First-principles data

* AgPd8ZnZr2 [#8], close dopant pair: HSE06 (remark: doubtful: it includes the strain energy of another functional's geometry) defect pairing energy (negative when pairing is favourable) -0.127 eV
* Al2Ba6Cu3Ga19 [#1], close dopant pair: MACE-MPA-0 (machine-learned potential) defect pairing energy (negative when pairing is favourable) 0.132 eV
* CdPd8Te6 [#8], close dopant pair: HSE06 (remark: doubtful: it includes the strain energy of another functional's geometry) defect pairing energy (negative when pairing is favourable) 0.282 eV
* Rh4ScSn7 [#74], middle dopant pair: optPBE-vdW (remark: doubtful: it includes the strain energy of another functional's geometry) defect pairing energy (negative when pairing is favourable) 0.210 eV
* Nb6CS7 [P1], close pair: GFN1-xTB (tight binding) (remark: doubtful: it includes the strain energy of another functional's geometry) defect pairing energy (negative when pairing is favourable) 0.158 eV
* Au8Cu7Mo [#139], middle dopant pair: GAM (remark: doubtful: it includes the strain energy of another functional's geometry) defect pairing energy (negative when pairing is favourable) -0.955 eV
* As5In8P2Sn [#3], close dopant pair: PET-OMat-S+D3(BJ) (machine-learned potential) defect pairing energy (negative when pairing is favourable) -0.376 eV
* AsGa7InP7 [#6], distant pair: r2SCAN (remark: doubtful: the cells may differ in a second way, such as a distortion that only some of them made, so their differences needn't come from the stated change) defect pairing energy (negative when pairing is favourable) 0.095 eV